Calculated properties

- PtN<sub>2</sub> (platinum nitride) (Pa-3, #205), substitutional Te impurity at the Pt site, site fraction 1/8: HSE (remark: doubtful: it includes the strain energy of another functional's geometry) substitutional energy 4.73 eV
- Mg<sub>4</sub>ZnSTe<sub>4</sub> (P1, #1): r²SCAN+rVV10 V/N 29.9 A^3/atom
- Sc12Ir2Te3Se (P-6): BEEF-vdW heat of formation -0.81 eV per atom
- intermetallic Rh<sub>3</sub>CuAl<sub>2</sub> (P4/mmm, #123), neutral Rh monovacancy (8-fold site), 24-atom supercell: r²SCAN average displacement of first-nearest-neighbor atoms away from the defect site -0.082 Å, maximum atomic displacement in the host lattice 0.131 Å
- intermetallic TaPt<sub>8</sub> (0 0 1) surface (I4/mmm, #139), 7.8 Å thick film: SG4 workfunction 5.22 eV
- Fr<sub>2</sub>Na<sub>3</sub>Br<sub>5</sub> (francium sodium bromide) (C2/m, #12), (0 1 0) surface, 4.7 Å thick film: r²SCAN ionization energy 5.72 eV
- NiCuTe (nickel copper telluride) (F-43m, #216), (1 1 0) surface, 10.2 Å thick film: GGA-PBEsol average nearest-neighbour interatomic distance 2.444 Å, film thickness measured between the outermost atomic centers 8.738 Å, shortest nearest-neighbor distance 2.376 Å
- V4InGaC2 (P-6m2): PET-OMat-S (machine-learned potential) lowest Γ-point phonon frequency excluding acoustic modes (imaginary reported as negative) 81.57 cm^-1
- Sn<sub>2</sub>Ge<sub>8</sub>Se<sub>3</sub>S<sub>3</sub>Te<sub>4</sub> (Amm2, #38): r²SCAN heat of formation -0.11 eV per atom
- TiVSn<sub>2</sub>S<sub>8</sub> (titanium vanadium tin sulfide) (C2/m, #12), neutral native Sn interstitial, pure-element reservoirs, 24-atom supercell: HSE (remark: doubtful: it includes the strain energy of another functional's geometry) energy of formation -1.23 eV
- NbVMo2 (Fm-3m), (110) surface, 6.6 Å film: r²SCAN workfunction 4.69 eV
- ScRuCoP<sub>2</sub> (scandium ruthenium cobalt phosphide) (I-4m2, #119): MS0 (remark: doubtful: it includes the strain energy of another functional's geometry) heat of formation -0.89 eV per atom
- 4H-ZnS (P63mc), Bi substituting for S (site 2 of 2), 1 in 16: HSE (remark: doubtful) calculated widest gap in the density of states around E<sub>F</sub> 1.332 eV, net magnetic moment of the simulation cell (spin only) 0.000 μ_B, largest atomic spin magnetic moment 0.000 μ_B [measured: undoped ZnS (4H, P63mc): band gap 3.85 eV]
- RhPtSi (rhodium platinum silicide) (F-43m, #216): optB88-vdW electronic DOS in a window of about ±0.4 eV centered on the Fermi energy 0.334 states/eV per atom
- intermetallic ZrCoPt<sub>2</sub> (I4/mmm, #139): r²SCAN+rVV10 electronic DOS in a window of about ±0.2 eV centered on the Fermi energy 0.398 states/eV per atom, ⟨v<sub>F</sub>⟩ 5.001 10⁵ m/s, spin polarization near the Fermi level -9.72 %, largest atomic spin magnetic moment 1.865 μ_B
- andalusite (Al<sub>2</sub>SiO<sub>5</sub>), substitutional As impurity at the Si site, site fraction 1/4: PBEsol+U net magnetic moment of the simulation cell (spin only) 1 μ_B, largest atomic spin magnetic moment 0.229 μ_B
- intermetallic Ir<sub>4</sub>Al, slab model of the (100) surface, thickness ≈ 9 Å, indexed as {310} in the underlying cubic cell: BEEF-vdW workfunction 5.09 eV
- intermetallic Nb<sub>7</sub>Rh<sub>6</sub> (R-3m, #166): GGA-PBEsol lowest Γ-point phonon frequency excluding acoustic modes (imaginary reported as negative) 66.26 cm^-1
- Sn<sub>2</sub>O<sub>3</sub> (tin oxide), substitutional Sb impurity at the Sn site (6-fold site) in a sheet, site fraction 1/12: r²SCAN (remark: doubtful) ionization energy 4.38 eV
- SrZrTeO<sub>6</sub> (P312, #149), neutral native Zr interstitial, 27-atom supercell: LDA calculated widest gap in the density of states around E<sub>F</sub> 2.109 eV, calculated energy gap between occupied and unoccupied states 2.109 eV
- TiNbGe<sub>2</sub>Si<sub>2</sub> (1 0 0) surface (C2, #5), 8.5 Å thick film: GGA-PBEsol workfunction 4.29 eV
- MgZn<sub>2</sub>P<sub>2</sub> (magnesium zinc phosphide), slab model of the (11-20) surface, film thickness ~8 Å, plane indexed on the ordered lattice, Cd replacing the outermost Zn atoms: HISS+SOC calculated energy band gap 1.29 eV
- Ti5In4Al (P4/mmm), (101) surface, 5.8 Å film: r²SCAN+SOC (remark: doubtful: it includes the strain energy of another functional's geometry) γ<sub>surf</sub> 1.77 J/m²
- intermetallic TiIn<sub>3</sub> (1 0 0) surface (I4/mmm, #139), 6.2 Å thick film: HSE (remark: doubtful) electronic DOS in a window of about ±0.2 eV centered on the Fermi energy 0.648 states/eV per atom
- Ca<sub>5</sub>MgTe<sub>5</sub>S (Cm, #8): SevenNet-l3i5 (machine-learned potential) polycrystalline transverse sound velocity 2.182 km s⁻¹, Debye temperature (elastic) 232.0 K
- CaCo<sub>2</sub>Si<sub>2</sub>N (I4/mmm, #139), substitutional B impurity at the N site, site fraction 1/5: LDA electronic DOS in a window of about ±0.4 eV centered on the Fermi energy 0.439 states/eV per atom
- CaAlB<sub>3</sub>O<sub>7</sub> (Cmme, #67), neutral B monovacancy (site 1 of 2), 48-atom supercell: GGA-PBEsol net magnetic moment of the simulation cell (spin only) 3 μ_B, largest atomic spin magnetic moment 0.430 μ_B
- Pt2GaSi (P21/m), neutral Si vacancy, 32-atom cell: rev-vdW-DF2 electronic DOS in a window of about ±0.4 eV centered on the Fermi energy 0.312 states/eV per atom
- intermetallic MoIrAl, slab model of the (001) surface, t<sub>film</sub> ≈ 11 Å, surface ∥ parent {10-10}_hex, Cu replacing the outermost Al: r²SCAN workfunction 5.23 eV
- Al8NP7 (P-4m2), neutral P interstitial, 64-atom cell: r²SCAN maximum atomic displacement in the host lattice 0.907 Å
- Heusler Co<sub>2</sub>MnGa, substitutional Cu impurity at the Mn site, site fraction 1/8: GGA-PBEsol electronic DOS in a window of about ±0.4 eV centered on the Fermi energy 0.757 states/eV per atom, spin polarization near the Fermi level 32.66 %, net magnetic moment of the simulation cell (spin only) 31.16 μ_B, largest atomic spin magnetic moment 2.641 μ_B
- intermetallic Rh<sub>4</sub>Ni (I4/mmm, #139), neutral Rh monovacancy (next to 4 Ni and 8 Rh), 25-atom supercell: r²SCAN+rVV10 electronic DOS in a window of about ±0.4 eV centered on the Fermi energy 1.449 states/eV per atom